1. Ca3SeC3 in P-6m2, hexagonal: SG4 atomic volume 18.5 Å^3/atom
2. zinc-blende SiGe in F-43m, +1.5% uniaxial strain along [110]: WC lowest Γ-point phonon frequency excluding acoustic modes (imaginary reported as negative) 402.8 cm⁻¹
3. Bi3Al2Ga in Pmn21, orthorhombic: revTPSS (remark: doubtful: it includes the strain energy of another functional's geometry) heat of formation 0.16 eV per atom
4. Be2ZnHgSe4 in I-4: r2SCAN meta-GGA (remark: without LO-TO splitting) highest optical phonon frequency at Γ 503 cm⁻¹
5. CaYPt2 in Amm2: DFT (PBEsol) atomic volume 21.8 Å^3/atom
6. ScAlIn in F-43m: LDA+SOC density of electronic states g(E) within roughly 0.2 eV on either side of the Fermi level 0.714 states/eV per atom, mean Fermi velocity ⟨vF⟩ 3.955 10⁵ m/s
7. Ti2ScKO6 in Imm2, orthorhombic: r2SCAN meta-GGA atomic volume 11.1 Å^3/atom
8. InRhBr6 in C2, monoclinic: N12 average electronic part of the relative permittivity 4.728, isotropically averaged refractive index n(λ → ∞) 2.174